Computed values

rhombohedral Mg4RhPt2Au (R-3m, No. 166)
functional: r²SCAN
⟨V_Bader⟩(Mg): 5.2 Å^3
⟨V_Bader⟩(Rh): 23.6 Å^3
⟨V_Bader⟩(Pt): 27.6 Å^3
⟨V_Bader⟩(Au): 25.8 Å^3

orthorhombic Sc4AuC2 (Cmcm, No. 63)
functional: r²SCAN
⟨V_Bader⟩(Sc): 11.3 Å^3
⟨V_Bader⟩(Au): 33.0 Å^3
⟨V_Bader⟩(C): 19.1 Å^3

hexagonal Sc6GaAs2 (P-62m, No. 189)
functional: r²SCAN
⟨V_Bader⟩(Sc): 14.1 Å^3
⟨V_Bader⟩(Ga): 34.4 Å^3
⟨V_Bader⟩(As): 33.3 Å^3

monoclinic La2Ni2Sn (C2/c, No. 15)
functional: r²SCAN
⟨V_Bader⟩(La): 22.8 Å^3
⟨V_Bader⟩(Ni): 18.7 Å^3
⟨V_Bader⟩(Sn): 28.2 Å^3

triclinic CuBrCl3 (P-1, No. 2)
functional: r2SCAN+rVV10
⟨V_Bader⟩(Cu): 10.8 Å^3
⟨V_Bader⟩(Br): 30.2 Å^3
⟨V_Bader⟩(Cl): 26.8 Å^3

monoclinic Cu2CdSnTe3S (Cm, No. 8)
functional: r2SCAN+rVV10
⟨V_Bader⟩(Cu): 16.4 Å^3
⟨V_Bader⟩(Cd): 22.9 Å^3
⟨V_Bader⟩(Sn): 24.6 Å^3
⟨V_Bader⟩(Te): 37.2 Å^3
⟨V_Bader⟩(S): 26.4 Å^3

ZrNiRhIr (Pmmm)
functional: r²SCAN
⟨V_Bader⟩(Zr): 11.5 Å^3
⟨V_Bader⟩(Ni): 12.0 Å^3
⟨V_Bader⟩(Rh): 16.2 Å^3
⟨V_Bader⟩(Ir): 18.7 Å^3

monoclinic Cs2BaCd2S4 (C2/m, No. 12)
functional: r2SCAN+rVV10
⟨V_Bader⟩(Cs): 38.6 Å^3
⟨V_Bader⟩(Ba): 26.3 Å^3
⟨V_Bader⟩(Cd): 20.0 Å^3
⟨V_Bader⟩(S): 34.2 Å^3

monoclinic Ca2RhN2 (C2/m, No. 12)
functional: r²SCAN
⟨V_Bader⟩(Ca): 12.9 Å^3
⟨V_Bader⟩(Rh): 23.1 Å^3
⟨V_Bader⟩(N): 14.9 Å^3

tetragonal Y3C4 (P4/mnc, No. 128)
functional: r²SCAN
⟨V_Bader⟩(Y): 14.4 Å^3
⟨V_Bader⟩(C): 15.6 Å^3

monoclinic MnNbVSe4 (Cm, No. 8)
functional: r²SCAN
⟨V_Bader⟩(Mn): 11.9 Å^3
⟨V_Bader⟩(Nb): 14.1 Å^3
⟨V_Bader⟩(V): 11.0 Å^3
⟨V_Bader⟩(Se): 26.5 Å^3

MgTe (F-43m)
functional: r2SCAN+rVV10
⟨V_Bader⟩(Mg): 7.6 Å^3
⟨V_Bader⟩(Te): 59.2 Å^3

monoclinic VMo3Rh6 (P21/m, No. 11)
functional: r²SCAN
⟨V_Bader⟩(V): 9.8 Å^3
⟨V_Bader⟩(Mo): 13.2 Å^3
⟨V_Bader⟩(Rh): 15.3 Å^3

tetragonal FeRuRh2 (I4/mmm, No. 139)
functional: r²SCAN
⟨V_Bader⟩(Fe): 9.9 Å^3
⟨V_Bader⟩(Ru): 14.4 Å^3
⟨V_Bader⟩(Rh): 14.6 Å^3

monoclinic YIn3Se6 (P21/m, No. 11)
functional: r2SCAN+rVV10
⟨V_Bader⟩(Y): 15.2 Å^3
⟨V_Bader⟩(In): 17.1 Å^3
⟨V_Bader⟩(Se): 30.0 Å^3

tetragonal NiSnTaO6 (P42nm, No. 102)
functional: r2SCAN+U
⟨V_Bader⟩(Ni): 7.7 Å^3
⟨V_Bader⟩(Sn): 9.8 Å^3
⟨V_Bader⟩(Ta): 9.0 Å^3
⟨V_Bader⟩(O): 12.4 Å^3

monoclinic La3Ag4Zn2 (C2/m, No. 12)
functional: r²SCAN
⟨V_Bader⟩(La): 23.6 Å^3
⟨V_Bader⟩(Ag): 25.8 Å^3
⟨V_Bader⟩(Zn): 20.9 Å^3

orthorhombic CuSbSe3 (Cmc21, No. 36)
functional: r2SCAN+rVV10
⟨V_Bader⟩(Cu): 14.6 Å^3
⟨V_Bader⟩(Sb): 20.3 Å^3
⟨V_Bader⟩(Se): 28.4 Å^3

hexagonal ScRh3 (P63/mmc, No. 194)
functional: r²SCAN
⟨V_Bader⟩(Sc): 9.3 Å^3
⟨V_Bader⟩(Rh): 16.7 Å^3

monoclinic nickel antimonide sulfide (P21/c, No. 14)
functional: r²SCAN
⟨V_Bader⟩(Ni): 11.9 Å^3
⟨V_Bader⟩(Sb): 22.3 Å^3
⟨V_Bader⟩(S): 20.0 Å^3

hexagonal YGaO3 (P63cm)
functional: r²SCAN
⟨V_Bader⟩(Y): 11.8 Å^3
⟨V_Bader⟩(Ga): 8.6 Å^3
⟨V_Bader⟩(O): 13.7 Å^3

orthorhombic HfCu7Al5 (Imm2, No. 44)
functional: r²SCAN
⟨V_Bader⟩(Hf): 15.4 Å^3
⟨V_Bader⟩(Cu): 15.2 Å^3
⟨V_Bader⟩(Al): 10.7 Å^3

cubic Pr3PtI3 (I4132, No. 214)
functional: r2SCAN+rVV10
⟨V_Bader⟩(Pr): 22.9 Å^3
⟨V_Bader⟩(Pt): 37.8 Å^3
⟨V_Bader⟩(I): 45.8 Å^3

trigonal BaSr2Te3 (P-3m1, No. 164)
functional: r2SCAN+rVV10
⟨V_Bader⟩(Ba): 29.1 Å^3
⟨V_Bader⟩(Sr): 20.9 Å^3
⟨V_Bader⟩(Te): 54.4 Å^3